DFT results

At the r2SCAN+rVV10 level, the band of the bend of SiH bonded to three Si (8 modes per cell) on Si(100)-2×1 saturated with one OH and one H per dimer (OH groups aligned on one side of the row) (1.2 nm² cell) shows a lowest harmonic frequency in the band of 598 cm⁻¹ and a harmonic wave number of the uppermost mode in the band of 627 cm⁻¹.
At the r2SCAN+rVV10 level, the band of the antisymmetric C-H stretch of CH3 bonded to O (4 modes per cell) at the reacting site after the step O-H* + SiPh(OMe)3 → O-SiPh(OMe)2* + MeOH on α-cristobalite SiO2(101) with a single-silanol density of 4.9 nm⁻² (1.6 nm² cell) (remark: such values missed their lab check in r2SCAN+rVV10; the product may have lower forms) shows a lowest harmonic frequency in the band of 3097 cm⁻¹, a harmonic wave number of the uppermost mode in the band of 3142 cm⁻¹, a harmonic frequency (E ⊥ surface) of 3100 cm⁻¹ and an IR frequency in the harmonic approximation, with the E-field along the surface of 3112 cm⁻¹.